DFT-r2SCAN gives B substituting for Ga paired with Fe substituting for Ga (B_Ga–Fe_Ga) in gallium nitride (net spin 5 μB at charge 0 and 4 μB at charge -1) (remark: such values missed their lab check) a reorganisation energy λ for q = 0, starting at the q = -1 equilibrium geometry of 0.48 eV, a Huang-Rhys parameter for charge state 0, from the relaxed geometry of charge state -1 of 7.7, a ħΩ (charge 0, 0/-1 configuration coordinate) of 55 meV, a reorganisation energy λ for q = -1, starting at the q = 0 equilibrium geometry of 0.46 eV, a Huang-Rhys parameter for charge state -1, from the relaxed geometry of charge state 0 of 7.6 and a ħΩ (charge -1, 0/-1 configuration coordinate) of 53 meV.
DFT-r2SCAN gives Pt substituting for Zr (Pt_Zr) in monoclinic zirconia (P2₁/c) (net spin 1 μB at charge -1 and 0 μB at charge -2, in a metastable form at charge -1) (remark: one charge is never the lowest (negative U); such values missed their lab check) a reorganisation energy λ for q = -1, starting at the q = -2 equilibrium geometry of 0.88 eV, a Huang-Rhys parameter for charge state -1, from the relaxed geometry of charge state -2 of 28, a ħΩ (charge -1, -1/-2 configuration coordinate) of 25 meV, a reorganisation energy λ for q = -2, starting at the q = -1 equilibrium geometry of 0.99 eV, a Huang-Rhys parameter for charge state -2, from the relaxed geometry of charge state -1 of 30 and a ħΩ (charge -2, -1/-2 configuration coordinate) of 27 meV.